Calculated properties

Calculations on a Ga atom (bonded to 4 O; 3.19 Å from the defect) at interstitial H (charge -1; as a hydroxyl; nearest metals In at 2.5 Å, Zn at 2.5 Å, In at 2.6 Å, In at 2.6 Å and Zn at 2.7 Å) in amorphous indium gallium zinc oxide with an atomic ratio of In:Ga:Zn = 2:1:1 with r2SCAN (remark: such values missed their lab check; a learned potential made the glass; metals trap two of the electrons, and in HSE06 such forms are almost never as stable as charge +1; the sign means little, as η is near 1) yield a ⁷¹Ga quadrupolar coupling constant C_Q of 6.1 MHz and an EFG asymmetry parameter η of 0.95.

Calculations on an In atom (bonded to 6 O at 2.08 to 2.37 Å) in amorphous indium gallium zinc oxide with an atomic ratio of In:Ga:Zn = 3:1:2 (defect-free, quenched sample 2) with r2SCAN with semicore states (remark: such values missed their lab check, which had only other elements; a learned potential made the glass) yield a ¹¹⁵In quadrupolar coupling constant C_Q of 186 MHz.

With r2SCAN on r2SCAN+rVV10 geometries, we obtain for the reaction Mg-O + H2O → Mg-OH + H-O of one molecule with one Mg-O bond in amorphous phase of CaMgSi2O6 (at one 2.01 Å bond picked as typical, with the attacked Mg bonded to 6 O, and the leaving O to 1 Si, 2 Mg and 1 Ca at angles of 100°, 110° and 126° to the bond) (remark: not checked against measurements; a learned potential made the glass; other bonds change too; the search is unsure in glasses with a metal) an energy of the unreacted molecule adjacent to the bond vs. the isolated molecule and guest-free glass of 0.22 eV.

Calculations on interstitial Ga in InGaZnO4 (P2/m) (with its cations ordered, net spin 0 μB at charge +3 and 1 μB at charge +2, in a metastable form at charge +3) with HSE06 (remark: the same atoms are lower as another defect; one charge is never the lowest (negative U); such barriers missed their lab check, and real ones can be far lower) yield a classical hole-capture energy barrier from the crossing of the configuration-coordinate curves, initial charge +2 of 0.60 eV.

Calculations on a surface Al atom (bonded to 3 O, and to C of the adsorbate; 0.7 Å above the adsorbate-free surface's top heavy atom) beside reacted SiMe3F (split into C2H6FSi (on Al and O) and CH3 (on Al)) on clean α-Al2O3(0001) surface (coverage 0.73 per nm²) with r2SCAN ΔSCF on r2SCAN+rVV10 geometries (remark: its lab check passed, but had no case like this; other products may be lower) yield an Al 2p3/2 binding energy shift relative to the substrate peak of -0.64 eV, an initial-state contribution to the Al 2p3/2 core-level shift relative to the substrate peak of -0.90 eV and a final-state contribution to the Al 2p3/2 core-level shift relative to the substrate peak of 0.26 eV.

With HSE06, we obtain for tetragonal (P42/nmc) Hf0.5Zr0.5O2 with Al on 6.25% of the cation sites, Ge on 3.12% of the cation sites and compensating vacancies on 1.56% of the O sites (stress-free, one quasi-random Zr15Hf14Al2GeO63 cell) (remark: not checked against measurements; the tetragonal cell is distorted, and is tetragonal only on average) a calculated energy gap (counting any defect levels) of 5.68 eV.

With r2SCAN+rVV10, we obtain for C2H6 adsorbed on W(110), with half a layer of O in threefold hollows (2×1) (coverage 0.88 per nm², intact) a minimum nonbonded H(ads)···W(surf) distance of 2.84 Å, a maximum change in C–H bond length upon adsorption of 0.009 Å and a largest change in d(C–C) from the free to the adsorbed molecule of -0.004 Å.

With rev-vdW-DF2, we obtain for the reaction H2* → 2 H* on Ir(111) precovered with 1.2 (MeCp) per nm² (1.61 nm² cell) (remark: this method missed its lab check on clean surfaces' barriers; a stray imaginary mode, so a lower structure may lie near; the saddle is mainly another motion than the bond's breaking) a forward barrier Ea,fwd, referenced to the adsorbed reactant of 0.14 eV, a reverse Ea relative to isolated adsorbed products of 0.91 eV and an apparent activation energy relative to the gas-phase reactant of 0.06 eV.

Calculations on a 5-layer stack of BN in Ab Bc Cb Ba Ab stacking (sites lettered from the bottom, anions in capitals) with optB86b-vdW (remark: not checked against measurements) yield a mean on-site electrostatic potential of layer 2 with respect to that of layer 1 (layers labeled from the bottom) of 161.3 mV, a mean on-site electrostatic potential of layer 3 with respect to that of layer 2 (layers labeled from the bottom) of 8.0 mV, a mean on-site electrostatic potential of layer 4 with respect to that of layer 3 (layers labeled from the bottom) of 139.6 mV and a mean on-site electrostatic potential of layer 5 with respect to that of layer 4 (layers labeled from the bottom) of -19.2 mV.

Calculations on the gas-phase dissociative electron attachment e⁻ + W(SiMe3)F5 → W(SiMe3)F4⁻ + F with ωB97M-V//ωB97X-D3(BJ) (remark: not checked against measurements) yield a thermochemical onset at 0 K of 1.98 eV.

With DD-r2SCAN, we obtain for N on O's site next to interstitial Cu in alpha-quartz SiO2 (P3221) (in its lowest form at each charge) (remark: not checked against measurements) a (2+/+) thermodynamic transition level above the valence band edge of 2.48 eV, a pressure derivative of the (+2/+1) level position above the valence-band maximum of 53 meV/GPa and a pressure dependence of the (+2/+1) level depth below EC, d(EC − ET)/dP of 76 meV/GPa.

With CCSD(T)//ωB97X-D3(BJ), we obtain for the gas-phase dissociation SH(NEt2) → SH + NEt2 (remark: not checked against measurements) a bond strength (BDE, 0 K) of 2.50 eV.

Calculations on interstitial Pt (Pt_{i}) in 4H-CSi (net spin 0 μB at charge 0 and 1 μB at charge -1) with HISS (remark: from an extrapolated curve; such values missed their lab check) yield a lattice relaxation energy in charge state -1, starting from the relaxed structure of charge state 0 of 0.80 eV and a Huang–Rhys S of the final charge state -1 after a vertical transition at the geometry of charge state 0 of 24.

Calculations on the reaction phenol → OPh* + H* (by O-H scission, with the H going to the surface's N) on bare TiN(100) slab (1.16 nm² cell) with rev-vdW-DF2//r2SCAN+rVV10 (remark: not checked against measurements) yield a ΔE, separated reactants → adsorbed products of -1.12 eV.

Calculations on the aqueous cleavage of the Si-Br bond of Si(SiH3)3-Br (a cluster model of silicon after a halogen's etch) by water (helped by F⁻) (3 further explicit waters, etchant at 1 mol/L, associative path) with ωB97M-V/SMD//B3LYP-D4 (remark: this method missed its lab check; rough, as its top isn't a saddle) yield an activation free energy at 25 °C (largest rise from the reactants or any earlier minimum) of 27.5 kJ/mol and a per-bond log10 TST rate (rate in s⁻¹) for 1 M etchant at T = 25 °C of 8.0.

With PBEsol ΔSCF on r2SCAN+rVV10 geometries, we obtain for a surface Ru atom (bonded to 9 Ru, and to 2 O of the adsorbate; 0.1 Å above the adsorbate-free surface's top heavy atom) beside reacted O2 (split into 2 × O (on Ru)) on bare Ru(0001) (coverage 0.99 per nm²) (remark: other products may be lower) a Ru 3d5/2 BE (vs. EF, one-point calibration to experiment) of 280.15 eV and a Ru 3d5/2 binding energy shift relative to the substrate peak of 0.15 eV.

With CCSD(T)//ωB97X-D3(BJ), we obtain for the Cr(OH) + O⁻ channel of DEA to gaseous CrO(OH) (remark: not checked against measurements; some of this molecule's thresholds have a large triples correction) a thermochemical onset at 0 K of 4.25 eV.

With r2SCAN+rVV10, we obtain for the reaction Ta-N + H2O → Ta-OH + H-N of one molecule with one Ta-N bond in amorphous phase of Ta3N5 (at one 1.93 Å bond picked for a low transition state and for a low product, with the attacked Ta bonded to 6 N, and the leaving N to 2 Ta at an angle of 145° to the bond) (remark: barely checked against measurements; a learned potential made the glass; other bonds change too; probably about 0.2 eV too low, to judge by coupled cluster on molecules; the search is unsure in glasses with a metal; next to no barrier is left with zero-point energy; the attacked bond doesn't fully break) a barrier to reaction from the molecule's energetically most favourable state beside the bond of 0.05 eV.

With harmonic transition-state theory on RPBE//rev-vdW-DF2, we obtain for MoO2(C2H4)I* dissociation into MoO2I* and C2H4* on Mo(110) (remark: a bond is so stretched that an adsorbate may be little more than its pieces) a log10 of the reverse reaction rate per site in s⁻¹ at unit coverages and 300 °C of 3.1.

With LDA, we obtain for Pca2₁ Hf0.5Zr0.5O2 with 18.8% Al on cation sites, compensated by vacancies on 4.69% of O sites (stress-free, one quasi-random Hf13Zr13Al6O61 cell, single domain, axis 1 the long one and 3 along the polarization as counted from fluorite) (remark: not checked against measurements) a stiffness tensor element c11 of 330 GPa, a stiffness tensor element c22 of 341 GPa, a stiffness tensor element c33 of 321 GPa, a stiffness tensor element c23 of 118 GPa, a stiffness tensor element c13 of 102 GPa and a stiffness tensor element c12 of 129 GPa.

With r2SCAN+rVV10, we obtain for a freestanding (110)-oriented nonpolar Pbcn HfO2 thin film with a thickness of 2 cation layers (indexed on a 4.9 × 5.7 × 5.2 Å cell, bare) (remark: not checked against measurements) an eff. coordination no., cation layer 1 from the surface, avg. of both faces of 5.3.

With r2SCAN, we obtain for a Zn atom (neighbours O at 1.91, 1.92 and 2.09 Å; nearest metal Zn at 2.92 Å; 1.76 Å from the defect) at an O vacancy (charge +1; the missing O was bonded to 1 Ga and 3 Zn; nearest metals Zn at 1.8 Å, Zn at 1.8 Å, Zn at 2.1 Å, Ga at 2.7 Å and In at 3.5 Å) in amorphous In-Ga-Zn oxide (In:Ga:Zn = 1:2:1) (remark: a learned potential made the glass; it may ionize in a larger cell; this form is never the stable one in HSE06) a s-projected atomic spin population (PAW sphere) of 0.046 electrons, a p spin population ρp inside the atom's PAW sphere of 0.042 electrons and a d spin density integrated over the atom's PAW sphere of 0.004 electrons.

With r2SCAN ΔSCF, we obtain for an O atom (bonded to 4 Hf at 2.06 to 2.33 Å; 3.9 Å into the monoclinic HfO2(001) from the electrode's outer plane) in a stack of Ti3AlC(001)/m-HfO2(001)/Ti3AlC(001) stack (remark: atoms' shifts narrowly missed their lab check; one small model of the interface; the stack's own moments are left out; the oxide's binding energies are probably too high) an O 1s BE (vs. EF, calibrated to one measured line) of 531.88 eV.

With r2SCAN, we obtain for tetragonal (P42/nmc) HfO2 with Y on 3.12% of the cation sites, Sc on 3.12% of the cation sites and compensating vacancies on 1.56% of the O sites (stress-free, one quasi-random Hf30YScO63 cell) (remark: not checked against measurements; the tetragonal cell is distorted, and is tetragonal only on average) a pseudocubic short-axis length of 5.071 Å, an intermediate edge length of the pseudocubic cell of 5.100 Å and a largest of the three pseudocubic cell lengths of 5.194 Å.